| compound | space group | theory | result |
|---|---|---|---|
| Hf5 O36 Si1 Sr24 | P-3 | DFT-r2SCAN | bulk modulus B 97 GPa |
| As5 B1 O20 Pb6 | P-4 | DFT-r2SCAN | heat of formation -1.5 eV atom⁻¹ |